Computed values

compound	functional	remark	unrelaxed work of separation [J/m²]	spacing [Å]	work function of the contact [eV]	change of vacuum level on adding the sheet [eV]
single-layer PbI2 in contact with VS2	r2SCAN+rVV10	-	0.211	3.49	5.64	-0.185
single-layer ZrSe2 in contact with Sc(0001)	r2SCAN+rVV10	the sheet didn't stay whole	2.27	2.19	3.75	1.33
single-layer WS2 in contact with Cr(100)	r2SCAN+rVV10	the sheet didn't stay whole	2.76	2.02	4.15	0.533
single-layer HfS2 in contact with VS2	r2SCAN+rVV10	-	0.264	3.29	5.68	-0.0577
single-layer ZrSe2 in contact with NbS2	r2SCAN+rVV10	-	0.271	3.28	6.29	-0.301
single-layer antimonene in contact with RhTe2	r2SCAN+rVV10	-	0.414	3.05	5.22	-0.884
single-layer MoTe2 in contact with Ti(11-20)	r2SCAN+rVV10	the sheet didn't stay whole	2.60	2.12	3.27	1.22
monolayer PtSe2 on Sc(0001)	r2SCAN+rVV10	the sheet didn't stay whole	3.70	1.96	3.65	1.44
single-layer WSe2 in contact with TiN(110)	r2SCAN+rVV10	-	1.06	2.54	3.08	0.841
single-layer MoSe2 in contact with NbS2	r2SCAN+rVV10	-	0.372	3.16	6.29	-0.714
single-layer MoS2 in contact with Sb(01-12)	r2SCAN+rVV10	-	0.357	3.34	4.18	0.359
single-layer Bi2Se3 in contact with Ru(11-20)	r2SCAN+rVV10	the sheet didn't stay whole	4.84	1.38	4.48	0.588